Simulation summary

| Compound | Space group | System | Theory | Remark | Result |
|---|---|---|---|---|---|
| gas-phase ion-pair formation e⁻ + SiMe2(NC4H8) → SiMe2⁻ + NC4H8⁺ (rearranged) + e⁻ | - | ligand: pyrrolidino | B2GP-PLYP-D3(BJ)//ωB97X-D3(BJ) | not checked against measurements | thermochemical reaction threshold ΔE(0 K) 7.73 eV |
| reaction MoF5* + BH2* → MoF4* + BH2F* on Mo(110) precovered with 23.2 B per nm² | - | slab cell with a surface area of 1.12 nm² | optB88-vdW//rev-vdW-DF2 | the same calculation in rev-vdW-DF2 missed its lab check on clean surfaces' barriers; the clean surface's value is doubtful; the barrier may be too low, as DFT didn't follow the whole path; only an estimate, as no saddle converged; further bonds break past the saddle | change in apparent activation energy relative to the clean surface, both measured from the gas phase 2.65 eV |
| dissociative ionization of gas-phase PtOCl by electron impact to give PtCl⁺ + O + 2e⁻ | - | - | r²SCAN-D4//ωB97X-D3(BJ) | not checked against measurements; a ground state's spin is unsure | thermochemical reaction threshold ΔE(0 K) 14.10 eV |
| amorphous InGaZnO4 with 6.9 OH per nm² | - | surface Ga atom (bonded to 5 O; 4.4 Å below the adsorbate-free surface's top heavy atom) beside intact adsorbed BCl3, coverage 0.86 per nm² | PBEsol ΔSCF on r²SCAN+rVV10 geometries | its lab check passed, but had no case like this; one small patch, and a learned potential made the glass; the surface is metastable, as it has a lower form; a bond of the surface opens | XPS chemical shift of Ga 2p3/2 from the substrate component 0.21 eV |
| SiMe3(OH) adsorbed on bare Ir(111) | - | intact molecule, surface coverage 0.98 nm^-2 | vdW-DF2 | the same calculation in r2SCAN+rVV10 missed its lab check | adsorption energy E$_{ads}$ (negative = exothermic) -0.59 eV |
| vacant O site in amorphous Ga–Zn oxide (Ga:Zn = 1:2) | - | 156-atom model no. 7 | HISS | a learned potential made the glass; not checked against measurements; corrected for the glass's own relaxation | long-range migration enthalpy E$_m$ from the ground-state site, q = +2 1.69 eV |
| reaction Zr(N(CH3)2)2(Cp)* → Zr(N(CH3)2)(Cp)* + N(CH3)2* on Si-terminated ZrSi2(021) (axes c < a < b) | - | - | harmonic transition-state theory on RPBE//rev-vdW-DF2 | the barrier may be far too high, as the path may not begin at the reactant's lowest pose | log10 of the forward rate coefficient in s⁻¹ at 200 °C 13.0; log10 of the forward rate coefficient in s⁻¹ at 300 °C 13.1; log10 of the forward rate coefficient in s⁻¹ at 400 °C 13.1; log10 of the site-normalized backward rate constant in s⁻¹ at unit coverages, 300 °C 4.3 |
| HNMe2 adsorbed on bare β-Ga2O3(010) | - | intact molecule, surface coverage 0.73 nm^-2 | r²SCAN+rVV10 | the surface is metastable, as it has a lower form | min. d(N–Ga), adsorbate N to surface Ga 2.01 angstrom; shortest N-H···O hydrogen bond length, from adsorbate H to acceptor O 2.09 angstrom; largest C-N bond length change upon adsorption 0.027 angstrom; largest N-H bond length change upon adsorption 0.017 angstrom; largest C-H bond length change upon adsorption -0.012 angstrom |
| ion-pair production in the gas phase (e + Mo(C$_2$H$_4$)(CO) → C$_2$H$_4$⁺ + Mo(CO)⁻ + e) | - | - | B2GP-PLYP-D3(BJ)//ωB97X-D3(BJ) | not checked against measurements; a ground state's spin is unsure | thermochemical reaction threshold ΔE(0 K) 11.18 eV |
| TiSi$_2$ | Cmcm, no. 63 | H interstitial, a further low-energy site, H surrounded by 2 Si and 3 Ti, offset 1.77 Å from the closest undisplaced Si position | RPBE on rescaled r²SCAN geometries | not checked against measurements | energy relative to the most stable r2SCAN site (H with 2 Si and 2 Ti neighbors) excluding zero-point energy 0.09 eV |
| Co(0001), with a full layer of H in fcc hollows | - | H2 adsorbed, 0.84 nm² cell | RPBE//r²SCAN+rVV10 | not checked against measurements | molecular adsorption energy, E(surface + molecule) − E(surface) − E(molecule) 0.02 eV |
| initially bare (10-10)-oriented GaN after a surface uptake of 2.0 × 10¹⁴ HF/cm² | - | 0.99 nm² slab cell | r²SCAN+rVV10 | - | mean net atomic charge (Bader) of added H with 1 N neighbors 0.42 e; average H–N distance for added H with 1 bonded N neighbours 1.024 angstrom |
| 2H-MoSe$_2$ | - | Ta interstitial | r²SCAN+rVV10 with HSE06 band edges | a lower state may be missing; spin-orbit coupling matters here, and is left out; less sure for a partly filled d or f shell; a charge may not be stable | (3+/2+) level relative to the valence band maximum 0.28 eV; (3+/2+) level's depth below the conduction band minimum 1.11 eV |
| pristine tungsten (100) surface | - | one impact of a neutral 15 eV He atom, incident along the normal, on a line that passes 0.35 Å from W 1.5 Å below the top and 1.87 Å from W 3.1 Å below the top, slab at 0 K, depths below the host's highest atom, negative above it | r²SCAN molecular dynamics | one trajectory, not a mean | r(projectile–nearest atom) at t = 17.8 fs 1.52 angstrom; r(projectile–nearest atom) at t = 24.7 fs 1.87 angstrom; r(projectile–nearest atom) at t = 27.4 fs 2.47 angstrom; r(projectile–nearest atom) at t = 30 fs 2.93 angstrom; r(projectile–nearest atom) at t = 35.1 fs 3.74 angstrom |
| Cu$_2$O(100) slab with 5.6 bridge-bonded OH per nm² (native Cu oxide model) | - | reaction butanal → C4H7O* + H* (by C-H scission), 1.43 nm² surface unit cell, gas-phase pressure of 10 Pa | transition-state theory on optB88-vdW//r²SCAN+rVV10 | r2SCAN+rVV10 missed its lab check on sticking probabilities; a by-product's leaving isn't counted; the product can fall back, so it assumes a further step that takes 1 s; with estimated vibrations | base-10 logarithm of the per-site net rate in s⁻¹ at 150 °C, assuming no competing reactions -13.4; base-10 logarithm of the per-site net rate in s⁻¹ at 250 °C, assuming no competing reactions -13.6; base-10 logarithm of the per-site net rate in s⁻¹ at 350 °C, assuming no competing reactions -13.7; base-10 logarithm of the per-site net rate in s⁻¹ at 450 °C, assuming no competing reactions -13.8 |
| zinc-blende GaAs | F-43m, no. 216 | Co interstitial | DD-RSH-CAM | a lower state may be missing; spin-orbit coupling matters here, and is left out; less sure for a partly filled d or f shell; a charge may not be stable; this method missed its lab check | (2+/1+) level relative to the valence band maximum 0.28 eV; (2+/1+) level's depth below the conduction band minimum 1.29 eV |
| diamond cubic Si | Fd-3m | vacancy of Si next to interstitial F, charge -1, spin 1, about C3v symmetry, nucleus: Si with 4 Si at 2.36 to 2.37 Å, 3.91 Å from the atom with the most spin, mean of 6 alike | DD-PBE0 on HSE06 geometries | - | ∫(ρ↑ − ρ↓) dV over the atom's Voronoi cell 0.027 electrons |
| amorphous Si$_3$N$_4$ with 4.3×10¹⁴ cm⁻² NH$_2$ and 4.3×10¹⁴ cm⁻² NH | - | reaction [C5H7O2]* + Ru(tmm)(CO)3 → [C5H7O2]Ru(tmm)(CO)2* + CO (Ru(tmm)(CO)3 = tricarbonyl(trimethylenemethane)ruthenium) at a full inhibitor layer of acetylacetone (enol) (bound by Hacac + NH2* → C5H7O2* + NH3; 3.4 per nm²), less one molecule per cell,, 1.16 nm² surface unit cell, gas-phase pressure of 10 Pa | transition-state theory on HSE06-D3(BJ)//r²SCAN+rVV10 | not checked against measurements; an unconfirmed saddle; its edge-sharing tetrahedra may be unusually reactive; one patch of a glass that a learned potential made; the slab has a lower form; with estimated vibrations | Arrhenius activation energy for reaction from the adsorbed state (250 °C) 1.83 eV; log10 of the surface reaction rate constant relative to the adsorbed state, k in s⁻¹, T = 250 °C -4.2; base-10 logarithm of the reverse rate coefficient in s⁻¹ at 250 °C 5.7; log10 of the reactive uptake coefficient at 250 °C -17.2 |
| bcc Mo(110) / D513 Cu2Al3(11-20) junction | - | lower crystal first, 11:2 ratio of surface cells, max. strain 2.3%, 9° between close-packed directions of adjacent crystals | PBEsol | the same calculation in r2SCAN missed its lab check; an idealized interface; a lower structure may exist | work of adhesion between bottom Mo and top Cu$_2$Al$_3$ 3.53 J/m2 |
| amorphous In-Ga-Zn oxide (In:Ga:Zn = 5:1:3) | - | In atom (neighbours O at 2.12, 2.12, 2.13, 2.18, 2.39 and 2.50 Å; nearest metal Zn at 3.01 Å; 5.82 Å from the defect) at an O vacancy holding one H (charge 0; as H on metal; the missing O was bonded to 2 In, 1 Ga and 1 Zn; nearest metals Ga at 2.0 Å, In at 2.1 Å, In at 2.2 Å, Zn at 2.4 Å and In at 3.4 Å) | r2SCAN | not checked against measurements; a learned potential made the glass; this method's Ga and In couplings were 30 to 70% too small in two measured radicals; the isotropic part lacks core polarization; this form is never the stable one in HSE06 | isotropic hyperfine constant A$_{iso}$ of ¹¹⁵In 36.2 MHz; ¹¹⁵In hyperfine coupling tensor principal component (smallest in magnitude) 34.9 MHz; ¹¹⁵In hyperfine coupling tensor principal component (intermediate in magnitude) 35.0 MHz; A$_{max}$(¹¹⁵In) (hyperfine principal value of largest magnitude) 38.8 MHz |
| the reaction Rh(EtCp)* → Rh(cyclo[C(CHCH3)CHCHCHCH])* + H* on Rh(111) precovered with 4.0 N per nm² | - | 1.01 nm² cell | optB88-vdW//rev-vdW-DF2 | this method puts whole depositions too far uphill | Δ$_r$E for separately adsorbed species 0.44 eV |
| transfer of one hydrogen atom from adsorbed Mo(NH)Cl$_3$ to the Mo/N-terminated β-Mo$_2$N(001) surface to leave adsorbed MoNCl$_3$ | - | - | rev-vdW-DF2 | this method missed its lab check; the program warned about an electronic state | activation barrier relative to the adsorbed reactant 1.06 eV |
| Σ17 (334)/[1-10] symmetrical tilt boundary in FCC Ag | - | - | r2SCAN | not checked against measurements; a lower structure may exist; the cut leaves faces that lie above the crystal's plain ones; may depend on the cell's size | interfacial work of separation 1.74 J/m2 |
| the gas-phase dissociative ionization e⁻ + IrCp(PF3) → IrCp + PF3⁺ + 2 e⁻ | - | - | PBE0-D3(BJ)//ωB97X-D3(BJ) | not checked against measurements; a ground state's spin is unsure | thermochemical reaction threshold ΔE(0 K) 14.13 eV |
| O vacancy near the interface of SiO$_2$ on Si$_{0.75}$Ge$_{0.25}$(001) at the in-plane lattice constant of Si | - | SiO$_2$ (amorphous), 5.6 Å in from interface 2, site with silicon coordination 2, μ$_e$ at the Si$_{0.75}$Ge$_{0.25}$ valence band top, energy referred to O$_2$ molecules | r2SCAN | one site in one model; not checked against measurements | ΔH$_f$ (q = 0) 5.85 eV |
| tetragonal (P42/nmc) phase of Hf$_{0.5}$Zr$_{0.5}$O$_2$ doped with Mg on 3.12% of cation sites, with 1.56% of the O sites vacant for charge compensation | - | zero pressure, one Zr$_{16}$Hf$_{15}$MgO$_{63}$ SQS | HSE06 on r²SCAN+rVV10 geometries | not checked against measurements | calculated E$_{gap}$ (counting any defect levels) 5.77 eV |
| one Zn atom on free-standing graphene bearing a double vacancy with 4 rim substitutions alternating between N and O | - | transition state for permeation through the layer | r²SCAN+rVV10 | the spin state depends on the k-mesh | Hirshfeld magnetic moment of Zn 0.57 Bohr magnetons; total magnetization 0.99 Bohr magnetons |
| gas-phase dissociative electron attachment e⁻ + CF3CH2 → CH2=CF2 + F⁻ | - | parent molecule: 2,2,2-trifluoroethyl radical | B2GP-PLYP-D3(BJ)//ωB97X-D3(BJ) | not checked against measurements | thermochemical reaction threshold ΔE(0 K) -0.75 eV |
| clean TiN(100) | - | ordered monolayer of the amine C6H7N (R-NH2 → RNH2*, R = phenyl), molecules packed at 3.74 per nm², 1 to a cell | BEEF-vdW on rev-vdW-DF2 geometries | not checked against measurements | energy of reaction per attached molecule starting from the unfunctionalised substrate and the gas (negative if downhill) -0.75 eV; work function of the unfunctionalized surface 3.15 eV |
| aqueous conversion of [Si(C2H2O3)(OH)2(H2O)] (trigonal bipyramidal, singlet, ligand bound by 1 alcohol O and 1 carboxyl O) to [Si(C2H3O3)(OH)3] (tetrahedral, singlet, ligand bound by 1 alcohol O, protonated at carboxyl O) | - | balanced by liquid water; ligand, in any protonation state: glycolate | r²SCAN-D4/SMD//B3LYP-D4 with no outer waters | not checked against measurements | ΔG°(25 °C) -13.8 kJ/mol |
| fluorinated (111) facet of bixbyite In$_2$O$_3$ carrying 3.4 F per square nanometre | - | ligand transfer F* + SiHCl(CH3)2 → Cl* + SiHF(CH3)2, which hands Cl to a top In atom (originally bonded to 3 O and 3 F), 1.78 nm² slab cell | transition-state theory on rev-vdW-DF2//r²SCAN+rVV10 | r2SCAN+rVV10 missed its lab check on barriers | log10 of the rate per vacant site in s⁻¹ for barrier crossing from the gas phase, 1 Torr and 150 °C -5.5; log10 of the rate per vacant site in s⁻¹ for barrier crossing from the gas phase, 1 Torr and 250 °C -4.3; log10 of the rate per vacant site in s⁻¹ for barrier crossing from the gas phase, 1 Torr and 350 °C -3.5; log10 of the kinetic constant in s⁻¹ for the adsorbed molecule passing over the barrier at 150 °C 2.6; log10 of the kinetic constant in s⁻¹ for the adsorbed molecule passing over the barrier at 250 °C 4.4; log10 of the kinetic constant in s⁻¹ for the adsorbed molecule passing over the barrier at 350 °C 5.6 |
| an isolated pair of neutral He and Be atoms | - | lowest electronic state found, spin-unrestricted | scalar-relativistic r²SCAN | - | ⟨S**2⟩ at r = 0.25 Å 0.00; ⟨S**2⟩ at r = 0.3 Å 0.00; ⟨S**2⟩ at r = 0.35 Å 0.00; ⟨S**2⟩ at r = 0.4 Å 0.00; ⟨S**2⟩ at r = 0.45 Å 0.00; ⟨S**2⟩ at r = 0.5 Å 0.00 |